Simulation summary

| Crystal | Symmetry | Case | Theory | Remark | Photon energy at which the absorption coefficient reaches 1 μm⁻¹ [eV] |
|---|---|---|---|---|---|
| Ca2SbI | R-3m | gap: own, wavelength: 589, thickness: 500 | r2SCAN+rVV10 with independent particles and r2SCAN+rVV10's gap, where absorption reaches 1 per μm | by direct transitions alone, 0.45 eV above the indirect gap | 1.84 |
| LaCuCdP2 | P3m1 | gap: HSE06, wavelength: 589, thickness: 500 | r2SCAN with independent particles and HSE06's gap, where absorption reaches 1 per μm | by direct transitions alone, 0.99 eV above the indirect gap | 1.66 |